{"compound": "ZB indium monophosphide", "system": "Be–Mg defect pair (BeIn–MgIn), charge 0", "method": "r²SCAN", "remark": "such values missed their lab check, which had only other elements; one k-point can split like atoms by about 0.3 eV", "P 2p binding energy shift relative to defect-free bulk in the initial-state approximation (single atom 2.1 Å from the defect centre) [eV]": 0.36, "initial-state ΔE_B(P 2p) w.r.t. perfect crystal (avg. of 2 atoms at r = 3.1 Å from defect center, lower-valued of 2 site types at this r) [eV]": -0.46, "phosphorus 2p initial-state chemical shift in binding energy, referenced to the perfect lattice and averaged over the 2 atoms in the higher-valued of 2 distinct sets lying 3.1 Å from the centre of the defect [eV]": -0.24, "initial-state In 3d core-level shift (CLS) in binding energy vs. pristine bulk, mean over 2 atoms 3.4 Å from the defect centre [eV]": -0.18, "P 2p binding energy shift relative to defect-free bulk in the initial-state approximation (single atom 3.7 Å from the defect centre) [eV]": 0.39, "P 2p binding energy shift relative to defect-free bulk in the initial-state approximation (single atom 4.4 Å from the defect centre) [eV]": -0.38}